DFT results

Within r²SCAN, MgPd14Sn (P4/mmm) is found to have an energy of formation of -0.3 eV per atom.
TlLaP2S6 (P21/c) was studied in r²SCAN+U, at the ground state's structure, where its estimated depth of Ce³⁺'s 5d level below the conduction band equals 0.30 eV.
Within r²SCAN, an YZr4N4(310) slab (I4/m, No. 87) is found to have an adsorption energy of whole H2 in r2SCAN of -0.19 eV.
an In2ZrSe3(10-1) slab (P21/m, No. 11) was studied in r²SCAN+rVV10, where its surface energy equals 0.2 J/m².
LaNi4Bi12 (Im-3, No. 204) was studied in r²SCAN+rVV10, where its shear modulus equals 21 GPa and its Young's modulus equals 59 GPa.
Within r²SCAN, Lu3Y (P63/mmc, No. 194) is found to have a shear modulus of 34 GPa and a Young's modulus of 81 GPa.
Co3Ru4 (R-3m, No. 166) was studied in r²SCAN, where its volume equals 13 Å³ per atom.
Within HSEsol, InNbO3 (R-3, No. 148) is found to have a calculated least direct gap of 1.97 eV, a calculated band gap with spin-orbit coupling of 1.42 eV, a density of 4.94 g/cm³ and an energy above competing phases of 82 meV/atom.